Calculated properties

When CH3CH(CH3)OH* → CH3CH(CH3)O* + H* on Mo(110) precovered with 8.0 Cl/nm² (1.12 nm² surface supercell) is calculated with rev-vdW-DF2 (remark: this method missed its lab check on clean surfaces' barriers; any barrier to entering the layer is left out), the transition-state energy relative to the gas-phase reactant is 0.21 eV.

When the reaction HCOOH* → HCO* + OH* on Ru(10-15) precovered with 2.4 Me-amd per nm² (1.69 nm² cell, Me-amd: N,N'-dimethylacetamidinate) is calculated with r2SCAN+rVV10//rev-vdW-DF2 (remark: the same calculation in rev-vdW-DF2 missed its lab check on clean surfaces' barriers; any barrier to entering the layer is left out), the transition-state energy relative to the gas-phase reactant is -0.79 eV.